Simulation summary

Compound & Symmetry & Method & Cell volume per atom [Å^3/atom] \\
\hline
ZnCd$_{2}$S$_{2}$Se & P3m1 & RPBE & 26.1 \\
CsBiO2 & C2/c & DFT-r2SCAN & 24.6 \\